Calculated properties

dielectric-dependent r²SCAN hybrid on r²SCAN geometries gives substitutional Sn on the In site at the P-core 30° Shockley partial in InP [F-43m] (Burgers vector 1/6⟨112⟩, line along ⟨110⟩, glide plane (111), core structure: glide set, with its core atoms paired along the line, one defect per 16.7 Å of line) (remark: the same calculation in r2SCAN missed its lab check in Si; only the best place tried, as it's hardly bound or is repelled; includes the potential of a charged line, which depends on the cell) a defect–dislocation binding energy for q = +1, positive for attraction of 0.02 eV. HSE06 on r²SCAN geometries gives interstitial O at the Si core of the Frank partial of vacancy type in SiC [P63mc] (4H polytype, Burgers vector 1/4[0001], line along ⟨11-20⟩, fault plane (0001), lowest core structure found, one defect per 12.3 Å of line) (remark: the same calculation in r2SCAN missed its lab check in Si; the clean core has a lower form, which was corrected for) a binding energy to the dislocation (positive = attractive) at a Fermi level 0.59 eV above the VBM of 6.67 eV and a binding energy to the dislocation (positive = attractive) at a Fermi level 2.27 eV above the VBM of 5.58 eV. DFT (r2SCAN) gives interstitial Li at the Ga core of the 90° Shockley partial in GaAs [F-43m] (Burgers vector 1/6⟨112⟩, line along ⟨110⟩, glide plane (111), core structure: glide set, with the double-period reconstruction, one defect per 16.0 Å of line) (remark: this method missed its lab check in Si; includes the potential of a charged line, which depends on the cell) a defect–dislocation binding energy for q = +1, positive for attraction of 0.59 eV. r²SCAN on PBEsol geometries predicts that Zr on Ta's site at the 1/2⟨111⟩ 71° mixed dislocation in Ta [Im-3m] (Burgers vector 1/2⟨111⟩, line along ⟨111⟩, glide plane (110), one defect per 8.5 Å of line) (remark: this method missed its lab check) has a binding energy to the dislocation (positive = attractive) of 0.57 eV.